When Mo₂NiO₆ (P4₂/mnm) (double counting: following, kelvin: 600) is calculated with PBEsol+DMFT at 600 K, paramagnetic, the paramagnetic DFT+DMFT gap is 0.0 eV, the max. long-lived local moment m_z (DMFT, PM phase) is 1.8 μ_B and the largest single-axis instantaneous local moment from dynamical mean-field theory is 1.88 μ_B.

We ran r²SCAN on CrIr₃KP₄ (P2) and found that its volume per atom is 23.0 Å3/atom.

We ran GGA-PBE on MgN₂Sn (R3̄m) and found that its ΔE_f is -0.23 eV/atom.

When La3Y5Mg5Zn2 (I4mm) is calculated with r²SCAN, the ΔE_f is -0.17 eV/atom.